4H-SiC (P63mc), interstitial Fe, 4H polytype, charge -1, spin 1/2, about C1 symmetry, nucleus: C with 4 Si at 1.80 to 2.03 Å and 1 Fe at 1.98 Å, 1.98 Å from the atom with the most spin by DFT-HSE06 -> principal ¹³C hyperfine coupling constant of smallest magnitude 3.67 MHz, middle principal component of the carbon-13 HFC tensor (ordered by magnitude) -6.80 MHz, largest-magnitude principal component of the carbon-13 HFC tensor -11.5 MHz, core-polarization correction to the ¹³C Fermi-contact hyperfine coupling -6.02 MHz
C (Fd-3m), interstitial H, charge 0, spin 1/2, about D3d symmetry, nucleus: C with 4 C at 1.54 to 1.56 Å, 2.53 Å from the atom with the most spin, mean of 12 alike by DFT-HSE06 -> principal ¹³C hyperfine coupling constant of smallest magnitude 5.01 MHz, middle principal component of the carbon-13 HFC tensor (ordered by magnitude) 5.15 MHz, largest-magnitude principal component of the carbon-13 HFC tensor 7.49 MHz, core-polarization correction to the ¹³C Fermi-contact hyperfine coupling -0.38 MHz